Computed values

optB88-vdW//rev-vdW-DF2 run on reaction Ir(MeCp)(chd)* → Ir(chd)* + (MeCp)* on Ir(211) precovered with 7.7 NH per nm², 1.82 nm² cell, chd: 1,3-cyclohexadiene (remark: the same calculation in rev-vdW-DF2 missed its lab check on clean surfaces' barriers; the barrier may be far too high, as the path may not begin at the reactant's lowest pose; it binds differently on the clean surface) finished: ΔΔE_TS (covered − clean, each vs. gas phase) = 2.84 eV
HSE06 on r²SCAN geometries run on amorphous ternary oxide containing indium and gallium in a mole ratio of 3 to 1, In atom (bonded to 6 O at 2.10 to 2.46 Å), sample 5, generated by quenching, no defect introduced (remark: such values missed their lab check, which had only other elements; a learned potential made the glass; the sign means little, as η is near 1) finished: indium-115 quadrupolar coupling C_Q = 209 MHz
DFT-HSE06 run on beta-Si3N4 in P63/m, Al on Si's site next to Si on N's site, in its lowest form at each charge (remark: the pair may not be bound; not checked against measurements) finished: relaxation volume of the defect with charge 0 = 19.0 Å3, strain derivative of the formation energy in charge state 0 under tensile biaxial strain in the (001) plane = -710 meV/%, strain derivative of the defect formation energy for uniaxial stress along [100] (tensile strain positive), charge state 0, minimum over defect orientations = -234 meV/%, highest slope of formation energy vs. tensile strain among defect orientations, uniaxial stress along [100], charge 0 = -176 meV/%
DFT-r2SCAN run on amorphous Ga-Zn oxide (Ga:Zn = 5:1), O atom (bonded to 3 Ga; 2.95 Å from the defect) at an O vacancy with one H 3.9 Å away (charge +1; as H on metal; the missing O was bonded to 3 Ga; the metals nearest to the vacant site are Ga at 1.8 Å, Ga at 2.1 Å, Ga at 2.4 Å, Ga at 2.9 Å and Ga at 3.2 Å) (remark: such values missed their lab check; a learned potential made the glass) finished: ¹⁷O NMR quadrupolar coupling parameter C_Q = 5.42 MHz, asymmetry parameter η of the electric field gradient tensor = 0.19
r²SCAN+rVV10 run on a shorted capacitor of polar (Pca21) Hf0.5Zr0.5O2 (111) between Rh(111) electrodes, 6 cation planes thick, ordered alloy, fcc Rh strained to fit the film, abrupt single-domain model, polarization counted from cubic fluorite, with 1 O added for each outermost cation at its top interface, polarized toward the top interface, planes counted from the interface that the polarization points away from (remark: not checked against measurements) finished: layer-resolved density of states at E_F for cation layer 1 = 0.049 per eV per cation, layer-resolved density of states at E_F for cation layer 2 = 0.0027 per eV per cation, layer-resolved density of states at E_F for cation layer 3 = 0.00012 per eV per cation, layer-resolved density of states at E_F for cation layer 4 = 6.3e-05 per eV per cation, layer-resolved density of states at E_F for cation layer 5 = 0.00094 per eV per cation, layer-resolved density of states at E_F for cation layer 6 = 0.017 per eV per cation
HSE06 on r²SCAN geometries run on amorphous ternary oxide containing indium and zinc in a mole ratio of 1 to 2, Zn atom (neighbours O at 1.92, 1.94, 1.98 and 2.00 Å; nearest metal Zn at 2.88 Å; 2.71 Å from the defect) at interstitial H (charge +1; as a hydroxyl; nearest metals Zn at 2.3 Å, Zn at 2.5 Å, Zn at 2.5 Å, In at 2.6 Å and Zn at 2.7 Å) (remark: such values missed their lab check; a learned potential made the glass) finished: electric quadrupole interaction constant C_Q(⁶⁷Zn) = 21.6 MHz, asymmetry parameter η of the electric field gradient tensor = 0.78
DFT-r2SCAN run on amorphous ternary oxide containing indium and zinc in a mole ratio of 5 to 1, O atom (bonded to 2 In and 2 Zn at 1.91 to 2.18 Å), sample 4, generated by quenching, no defect introduced (remark: such values missed their lab check; a learned potential made the glass; the sign means little, as η is near 1) finished: ¹⁷O NMR quadrupolar coupling parameter C_Q = 2.25 MHz, asymmetry parameter η of the electric field gradient tensor = 0.98
DD-PBE0 on HSE06 geometries run on rutile SnO2, pair made of Sb substituting for Sn and Zn substituting for Sn, charge +1, spin 1, about C1 symmetry, nucleus: Sn with 6 O at 2.03 to 2.08 Å, 4.68 Å from the atom with the most spin (remark: the isotropic part lacks core polarization) finished: Fermi contact term of the ¹¹⁹Sn hyperfine interaction = 12.6 MHz, anisotropic part (A∥ − a)/2 of the ¹¹⁹Sn hyperfine interaction = 0.20 MHz
HISS run on Ge on Si's site near the interface of SiO2 on Si0.75Ge0.25(110) strained to Si, within a-SiO2, 0.6 Å beyond interface 1, first shell of 4 O (remark: one site in one model; shallow levels aren't counted) finished: charge state stable throughout the band gap of Si0.75Ge0.25 = 0.00 e
PW6B95-D3(BJ)//ωB97X-D3(BJ) run on vapor-phase conversion of Nb(CH3)Cl4 and Al(CH3)3 into Nb(CH3)2Cl3 and Al(CH3)2Cl by exchange of ligands (remark: not checked against measurements) finished: heat of reaction ΔH at 298 K = -40.4 kJ/mol
r²SCAN+rVV10 run on C/InP(110) (single adatom, bare surface) (remark: the adatom is only metastable, as it can enter the surface; a lower site may have been missed; the adatom is metastable, as it's lower once it enters or rearranges the surface) finished: nearest-neighbor P distance at the lowest-energy site = 1.69 Å, perpendicular height over the clean surface's highest atom, in the most favorable site = 0.12 Å, Bader partial charge at the energetically preferred site = -1.53 e, size of the adatom's Hirshfeld spin moment at its lowest-energy binding site = 0.00 Bohr magnetons
DFT-HSE06 run on Te on Si's site near the interface of pseudomorphic Si0.75Ge0.25 on Si(001), d = 2.0 Å into Si from interface 1, 4 bonded Si neighbours (remark: one site in one model; this method missed its lab check) finished: effective correlation energy U_eff at charge state +1 = 0.25 eV